Simulation summary

Al4AsTe3 (space group I4/mmm) by PBEsol => B0 66 GPa
Cu₇Ag (space group Fm3̄m) by EAM (force field) => lowest ω_opt(Γ) (< 0 if imaginary) 56.39 1/cm
AlGa3O4 (space group C2) by PBEsol => enthalpy of formation -1.80 eV atom⁻¹
LuC₃O₆H₃ (space group R3m) by PBEsol => enthalpy of formation -1.47 eV atom⁻¹